DFT results

Si at the coincidence interface of Mo(110) with Si-terminated 3C-SiC(111) (one solute atom per 0.84 nm², matched at 6:5 surface cells, rotated by 19.5°, SiC strained by 2.3% and 0.2%) was studied in PBEsol (remark: the same calculation in r2SCAN missed its lab check; an idealized interface, with no sites tried inside the SiC; includes a transfer of charge that parted faces wouldn't have), where its Rice-Wang change in cleavage work per impurity atom (negative when embrittling), impurity left on the SiC side of the cleaved interface equals -0.17 eV.

Within ωB97X-D3(BJ), gaseous SnCl4(PMe3) (name: tetrachloro(trimethylphosphine)tin) is found to have a zero-point vibrational energy of 3.287 eV.

Within RPBE on r2SCAN geometries, Al diffusion via vacancies in molybdenum monocarbide (P-6m2) (on C's site, paired with a vacancy of C) (remark: the same calculation in r2SCAN missed its lab check; an upper bound) is found to have a diffusion activation energy at constant vacancy concentration of 1.81 eV.

Within CCSD(T)//ωB97X-D3(BJ), dissociative ionization of gaseous RuHF2 into RuHF + F⁺ + 2 e⁻ by electron impact (remark: not checked against measurements; a ground state's spin is unsure) is found to have a minimum energy thermochemically required for the reaction at 0 K of 22.11 eV.

Within binary-encounter-Bethe (BEB) theory on Hartree-Fock orbitals with an ωB97M-V threshold, gaseous Ga(tBu)3 (name: tris(tert-butyl)gallium) (remark: not checked against measurements) is found to have an electron-impact TICS at 10 eV of 0.805 Å², an electron-impact TICS at 12 eV of 1.58 Å², an electron-impact TICS at 15 eV of 4.35 Å², an electron-impact TICS at 20 eV of 12.0 Å², an electron-impact TICS at 30 eV of 23.6 Å² and an electron-impact TICS at 50 eV of 33.3 Å².

the gas-phase reaction Pt(CO)3(PF3) → Pt(CO)2(PF3) + CO was studied in PBE0-D3(BJ) (remark: not checked against measurements), where its bond strength as the dissociation enthalpy at T = 298 K equals 77.4 kJ/mol and its entropy of reaction at 298 K and 1 bar equals 174 J/(mol K).

SiHCl3* on mixed Ru/Si-terminated RuSi(110) (CsCl structure) was studied in detailed balance with unit sticking on rev-vdW-DF2 (remark: this method missed its lab check on binding energies; some starts fell apart, so it may be short-lived), where its log10 k_des (s⁻¹) at 200 °C equals 12.4, its log10 k_des (s⁻¹) at 300 °C equals 13.0 and its log10 k_des (s⁻¹) at 400 °C equals 13.3.

Within rev-vdW-DF2, the surface reaction Al(N(CH3)2)2I(ads) → Al(N(CH3)2)2(ads) + I(ads) on Al3Sc(111) with mixed Al/Sc termination (remark: this method missed its lab check; no saddle, as the path falls straight to the products) is found to have a barrier along the proposed path, relative to the adsorbed reactant of 0.02 eV and a highest energy on the proposed pathway, relative to the vapour-phase reactant of -2.18 eV.

A freestanding 1.69-nm-thick (111)-oriented thin film of PtAl (P213) (24 atomic layers, unlike faces with the top one Pt-terminated and cut 0.87 Å above the next Al layer, 300 K, current along [1-21]) was studied in PBEsol on rescaled r2SCAN geometries (remark: not checked against measurements), where its ballistic conductance per unit width at E − EF = -0.2 eV equals 4.55 G₀/nm, its ballistic conductance per unit width at E − EF = -0.1 eV equals 5.24 G₀/nm, its ballistic conductance per unit width at E − EF = +0.1 eV equals 4.05 G₀/nm and its ballistic conductance per unit width at E − EF = +0.2 eV equals 3.77 G₀/nm.

P incorporated on the Si sublattice (P_Si) in β-silicon nitride (in its lowest form at each charge) was studied in r2SCAN (remark: not checked against measurements), where its lowest principal value of the elastic dipole tensor for q = -1, EF = E_VBM (positive = expansive) equals -5.0 eV, its intermediate principal double-force moment of the defect (elastic dipole, positive = expansive), charge -1, Fermi level at the top of the valence band equals 3.7 eV and its largest principal elastic dipole component, q = -1, Fermi level referenced to and set at the VBM (positive sign for lattice dilation) equals 10.9 eV.

Within HSE06, Cl_i in a-In-Zn-O (In:Zn = 1:3) (at a site where it rests at charge -1 as a chloride ion, with Cl bonded to Zn at 2.51 Å, Zn at 2.53 Å, In at 2.71 Å, Zn at 2.75 Å, Fermi level at the conduction band minimum, against ½Cl2) (remark: a learned potential made the glass; not checked against measurements; one site in one model) is found to have a formation energy in charge state -1 of -0.35 eV.

Within HSE06 ΔSCF on r2SCAN+rVV10 geometries, a surface O atom (bonded to Hf, and to Hf of the adsorbate; accepting an H bond from O; level with the adsorbate-free surface's top heavy atom) beside the adsorbed product of the step O-H* + Hf(OMe)4 → O-Hf(OMe)3* + MeOH on hydroxylated m-HfO2(-111) with terminal and bridging OH coverages of 2.3 and 2.3 nm⁻² (coverage 0.76 per nm²) (remark: its lab check passed, but had no case like this; the product may have lower forms) is found to have a binding energy Eb of the oxygen 1s level with respect to the vacuum level of the surface without adsorbates (calibrated to one measured line) of 535.02 eV and an O 1s binding energy shift relative to the substrate peak of -0.17 eV.

Within r2SCAN+rVV10, Ca-substituted m-phase HfO2 (P21/c) with a Ca cation fraction of 3.12% and a compensating O-vacancy fraction of 1.56% (clamped to the polar phase's (111) plane at 0% biaxial strain, in its own lowest orientation, one quasi-random Hf31CaO63 cell) (remark: the monoclinic phase is strongly distorted) is found to have a calculated density of 9.761 g/cc and an effective polar vibrational mode frequency of 266 cm^-1.

wurtzite AlN containing 83.3 at.% gallium relative to total cations (stress-free, one quasi-random Ga40Al8N48 cell) was studied in r2SCAN, where its cell parameter a equals 3.170 Å and its unit-cell edge c equals 5.155 Å.

An ordered monolayer of the alkyne C8H6 (Si-H* + R-C≡CH → Si-CH=CHR*, R = phenyl) on (2×1)-reconstructed Si(100) surface with each dimer atom capped by a single H (3.38 molecules per nm², 2 per cell) was studied in rev-vdW-DF2, where its mean number of adsorbate–substrate bonds equals 1 per molecule and its mean bond length between adsorbate C and surface Si equals 1.87 Å.

the gas-phase reaction CH3CH2OH + Si(O)(OSiH3)2 → Si(OH)(OSiH3)2(OCH2CH3) (second reactant: a molecular model of a silanone, which is an Si=O; surface modeled: silica) was studied in ωB97X-D3(BJ), where its H–O interatomic distance for the bond that reacts in the first reactant equals 0.96 Å and its H-O Mayer BO (reacting bond, reactant 1) equals 0.98.

the reactant adduct in the vapor-phase protolysis step NiCl2 + HCOOH → Ni(HCOO)Cl + HCl (triplet) was studied in ωB97M-V//ωB97X-D3(BJ) (remark: not checked against measurements), where its H − H(separated reactants) at 298 K equals -100.8 kJ/mol.

the gas-phase protolysis Al(N(CH3)2)3 + HCOOH → Al(N(CH3)2)2(HCOO) + HN(CH3)2 was studied in r2SCAN-D4//ωB97X-D3(BJ), where its reaction enthalpy ΔHr (298 K) equals -109.6 kJ/mol.

The reaction O-[C3H9Si]* + Ta(NtBu)(NMe2)3 → O-Ta(NtBu)(NMe2)2* + [C3H9Si]NMe2 (Ta(NtBu)(NMe2)3 = (tert-butylimido)tris(dimethylamido)tantalum) at a full inhibitor layer of (dimethylamino)trimethylsilane (bound by SiMe3(NMe2) + H* → SiC3H9* + C2H7N; 0.7 per nm²) on methylated a-SiO2 representing SiOCH, with surface densities of 2.8 nm⁻² for Si-CH3 and 1.4 nm⁻² for OH (1.45 nm² cell) was studied in r2SCAN+rVV10 (remark: not checked against measurements; from a constrained structure, not a true saddle; one patch of a glass that a learned potential made; the slab may have a lower form), where its ΔETS (vs. separated reactants) equals 0.79 eV and its activation barrier relative to the adsorbed state equals 1.72 eV.

Within scalar-relativistic PBE0, an isolated neutral Na–Fe atom pair (lowest electronic state found, relative to the separate atoms) (remark: not checked against measurements) is found to have a two-body interaction energy at 0.45 Å separation of 785.5 eV, a two-body interaction energy at 0.5 Å separation of 569.2 eV, a two-body interaction energy at 0.6 Å separation of 322.8 eV, a two-body interaction energy at 0.7 Å separation of 198.8 eV, a two-body interaction energy at 0.8 Å separation of 127.7 eV and a two-body interaction energy at 0.9 Å separation of 81.85 eV.

Within PBE0-D3(BJ)//ωB97X-D3(BJ), the gas-phase dissociative ionization e⁻ + ZnMe(StBu) → ZnMe + StBu⁺ (rearranged) + 2 e⁻ (remark: not checked against measurements) is found to have a minimum energy thermochemically required for the reaction at 0 K of 9.70 eV.

Within binary-encounter-Bethe (BEB) theory on Hartree-Fock orbitals with an ωB97M-V threshold, gaseous ZnPh2 (name: diphenylzinc) (remark: not checked against measurements) is found to have an electron-impact ionization rate constant (Maxwellian EEDF, Te = 2 eV) of 1.2e-15 m³/s, an electron-impact ionization rate constant (Maxwellian EEDF, Te = 3 eV) of 8e-15 m³/s, an electron-impact ionization rate constant (Maxwellian EEDF, Te = 5 eV) of 4.4e-14 m³/s and an electron-impact ionization rate constant (Maxwellian EEDF, Te = 10 eV) of 2e-13 m³/s.

SiC(CH3)(NCH3)2 adsorbed on the Ru (10-11) facet was studied in rev-vdW-DF2 (remark: this method missed its lab check), where its formation energy ΔEf with respect to gaseous CH4, NH3, SiH4 and H2 equals 1.37 eV.

Within PBEsol on r2SCAN+rVV10 geometries, Ba-substituted perovskite SrTiO3 (1 Ba on Sr sites per 4 formula units) ((001) film clamped to the lattice of SrMoO3, space group Pmm2, pseudocubic axes a ≤ b) (remark: this method missed its lab check; for one orientation of the dopants) is found to have an ion-clamped dielectric constant in the a direction of 5.92, a bb component of the electronic dielectric tensor of 5.92 and a c-axis electronic dielectric constant of 6.27.

Within ωB97M-V//ωB97X-D3(BJ), the gas-phase dissociation InMe2Et⁺ → InMe2⁺ + C2H5 (remark: not checked against measurements) is found to have a dissociation energy at 0 K of 0.70 eV.

Hf(NMe2)4 adsorbed on hydroxylated hexagonal La2O3(0001), with 10.0 OH per nm² (coverage 0.83 per nm², intact) was studied in r2SCAN+rVV10 (remark: not checked against measurements; one of several forms of this termination; the surface is metastable, as it has a lower form), where its electronic adsorption energy ΔE_ads, exothermic negative equals -2.16 eV.

a (100) superlattice of rutile TiO2 and GeO2 (2 and 2 cation planes in turn, stress-free, space group Pmn21) was studied in r2SCAN+rVV10 (remark: not checked against measurements), where its normalized projection of the VBM onto O atoms equals 0.99, its CBM Ti fraction equals 0.79, its CBM Ge fraction equals 0.11 and its CBM O fraction equals 0.10.

Within r2SCAN, antifluorite dirhodium phosphide is found to have a unit-cell edge length a of 5.507 Å. Experiment gives it a = 5.516 Å.

Within r2SCAN, Y incorporated on the Al sublattice (Y_Al) in ordered Sc0.125Al0.875N (Cm) (an ordered alloy, on the 2a site with 4 N neighbours at a mean 1.91 Å) is found to have a closest yttrium–nitrogen distance, charge state 0 of 2.18 Å and a distance of the Y atom from the lattice site, charge 0 of 0.06 Å.

solid In(C7H14NOS)3 (C7H14NOS has SMILES CC(C)N(C(=O)[S-])C(C)C) (molecular crystal, space group P-1, 2 formula units per primitive cell) was studied in rev-vdW-DF2, where its crystal density equals 1.423 g/cc and its lowest optical phonon frequency at Γ equals 25 cm^-1.

Within PBEsol, V_Ni on the Al/Ni-terminated (211) surface of CsCl-type NiAl (ideal cut) (remark: the same calculation in r2SCAN missed its lab check on pure metals' adatoms) is found to have a migration barrier along [01-1] of 1.65 eV and an E_f + Em, diffusion ∥ [01-1], stoichiometric, 300 °C of 1.82 eV.

Within transition-state theory on r2SCAN+rVV10, the reaction [C6H12BO2]* + MoCl5 → Cl* + [C6H12BO2]MoCl4* at a full inhibitor layer of pinacolborane (bound by HBpin → BC6H12O2* + ½ H2; 2.6 per nm²) on bare Mo(110) (1.54 nm² cell, gas at 10 Pa) (remark: not checked against measurements; each molecule is taken to wait as the bound ion; from a constrained structure, not a true saddle; the adsorbed precursor is ionized, so this holds only at about one per cell; the final products' energy is unknown; with estimated vibrations) is found to have a log10 of the net rate per site in s⁻¹ at 250 °C, ignoring competing reactions of -22.1, a log10 of the net rate per site in s⁻¹ at 400 °C, ignoring competing reactions of -14.5 and a log10 of the net rate per site in s⁻¹ at 550 °C, ignoring competing reactions of -10.0.